NbVMn6 [Pm-3], no spin by r²SCAN => enthalpy of formation 0.44 eV/atom
Ca1 Fe3 Sn4 [No. 69] by r²SCAN (remark: the magnetic order is undecided) => total magnetic moment per atom 0.95 μ_B/atom
Ni2 O5 Zn1 Zr1 [No. 51] by r2SCAN+U => computed minimum direct energy gap 2.30 eV
Al3 Pd4 Sc1 [No. 166] by r²SCAN => theoretical density 7.58 g/cm3, signed distance to the hull of all other phases (positive above) 29 meV per atom, E_coh 4.82 eV/atom, D(EF) 0.39 per eV per atom